DFT results

K3NdDy2Se6 (#12)
functional: hybrid DFT (HSE06)
remark: 4f levels left out
calculated bandgap energy: 2.67 eV

Sc2Rh5GeSi2 (#127)
functional: DFT (r2SCAN)
Sc-site V_zz: 3.01 ×10²¹ V/m²
η_Q(Sc): 0.27
magnitude of the Sc quadrupole coupling constant: 16.0 MHz
highest nuclear quadrupole resonance frequency of scandium: 3.41 MHz
Si-site V_zz: -2.02 ×10²¹ V/m²
η_Q(Si): 0.07